Calculated properties

## an O vacancy holding one H in amorphous Ga-Zn oxide (Ga:Zn = 1:2)
HISS results
remark: a learned potential made the glass; not checked against measurements; some of its traps are shallow in r2SCAN, and may ionise in a larger cell
spread (1σ) of the +1/-1 defect transition level over sites: 0.24 eV
σ of ε(+1/-1) over sites, after any downhill hop at each charge: 0.29 eV